Simulation summary

Formula	Symmetry	Functional	Remark	Mixing enthalpy with respect to R32 ScInO₃ and R32 ScAlO₃ [meV per atom]
Sc2AlInO6	R3	LAK	doubtful: it includes the strain energy of another functional's geometry	-4.502